Calculated properties

Ti3O(110) surface (#65); DFT (r2SCAN); work function Φ 3.77 eV
Na2La2Ag(BO3)3 (Amm2); DFT (r2SCAN); V/N 12.7 Å³ per atom
Na3Bi2SbSe6 (#12); r2SCAN+rVV10; V/N 26.0 Å³ per atom
Ta2Ru2SnTe (I-42d); DFT (r2SCAN); magnetic moment 0.00 Bohr magnetons per atom